Computed values

Crystal; Symmetry; Theory; R at λ = 450 nm [%]; R at λ = 550 nm [%]; R at λ = 633 nm [%]; R at λ = 650 nm [%]
BaPtGa3; I4mm; DFT (r2SCAN); 50; 65; 70; 71
YPt₂In₂; #129; DFT (r2SCAN); 41; 49; 58; 60